Calculated properties

HSE06 run on BaMg₃GeN₄ (Cm, #8) finished: ε∞ = 5.29, refractive index n = 2.30, n_max − n_min = 0.042, sub-bandgap reflectance = 0.155, electronic part of the polarisability (αel) = 17.3 Å³ per formula unit
HSE06 + SOC run on NiSiTe (Pca2₁, #29), p-type carriers finished: Seebeck coefficient (1e+18 cm⁻³ doping, 900 K) = 70 μV K⁻¹, Seebeck coefficient (1e+19 cm⁻³ doping, 900 K) = 71 μV K⁻¹, Seebeck coefficient (1e+20 cm⁻³ doping, 900 K) = 77 μV K⁻¹, Seebeck coefficient (1e+21 cm⁻³ doping, 900 K) = 86 μV K⁻¹